When ScHf2CN2 (P4/nmm) is calculated with r2SCAN, the formation enthalpy is -1.80 eV/atom.
We ran r2SCAN+rVV10 on 2H-WSeS (P63mc) and found that its mass density is 8.45 g/cm³, its formation energy with respect to competing phases is 7 meV per atom and its cohesive energy per atom is 5.48 eV/atom.
When Al2PuN3 (Cmc21) is calculated with r2SCAN, the formation enthalpy is -1.47 eV/atom.
When ZrAg6Al2 (I4/mmm) is calculated with PBEsol, the G is 41 GPa and the E-modulus is 110 GPa.
We ran r2SCAN+rVV10 on N8 Sc3 Zr5 (#166) and found that its cell volume per atom is 11.7 A^3/atom.
We ran HSE06 on La6 O20 P4 Pb1 (#2) and found that its formation enthalpy is -3.08 eV/atom.
We ran r2SCAN on B10 Ni9 Pd2 (#12) and found that its bulk modulus is 261 GPa.
We ran r2SCAN on ZnBe(CN2)2 (I-42d) and found that its bulk modulus is 107 GPa.
When La1 Lu1 O3 (#148) is calculated with HSE06, the cell volume per atom is 16.0 A^3/atom.
When Bi2In2Se5 (P-3m1) is calculated with r2SCAN+rVV10, the cell volume per atom is 27.1 A^3/atom.
We ran r2SCAN+rVV10 on O4 Sc1 V1 (#12) and found that its net magnetization is 0.00 Bohr magnetons per atom.
When a (0001) slab of Ga3 Pa1 (#194) is calculated with r2SCAN, the surface energy σ is 1.21 J/m².